Compound; Space group; System; experiment; Functional; Remark; Result
GeBiSbS4; -; two-dimensional crystal; -; HSE06@PBE; -; theoretical band gap 1.18 eV
Y3Sc2InN6; P3m1, trigonal; +0.5% biaxial strain in the (0001) plane; -; DFT (PBE); -; "hole mass (harmonic mean over directions) 0.591 m_e; energy relative to the unstrained cell 0.732 meV/atom; mean in-plane stress, positive in tension 1.891 GPa"
BiTi2SbO6; Cm, monoclinic; -; -; PET-OMat-S (machine-learned potential); without LO-TO splitting; top optical phonon 676 cm-1
InAl2P3; P3m1, trigonal; -1.2% biaxial strain in the (0001) plane; -; HSE06 hybrid DFT; -; theoretical band gap 1.87 eV
Th3Tl5; Cmcm; -0.5% biaxial strain in the (001) plane; -; MACE-MPA-0 (machine-learned potential); -; volume 28.6 Å³/atom
CdSc2S4; I-4, tetragonal; -; CdSc2S4 (spinel, Fd-3m): optical gap 2.3 eV (optical absorption); PBE0; -; theoretical band gap 4.17 eV
ordered AlP0.75As0.25; R3m, rhombohedral; +1.5% shear strain between [0001] and [11-20]; -; PBE+D3(BJ); doubtful; mean electron mass 0.33 m_e
KCrSe2; R-3m, rhombohedral; +1% biaxial strain in the (0001) plane; -; MACE-MPA-0 (machine-learned potential); -; volume 24.1 Å³/atom